Calculated properties

[one-shot HSE06 on r2SCAN+rVV10 orbitals and geometries] a free-standing (001) film of 8 cation layers cut from anatase (I41/amd) TiO2, bare (remark: not checked against measurements; these methods wrongly put other TiO2 phases below rutile): energy with the rutile-structured bulk (P42/mnm) taken as zero = 150.5 meV per cation, energy of the parent bulk crystal relative to bulk rutile (P42/mnm) = -90.5 meV per cation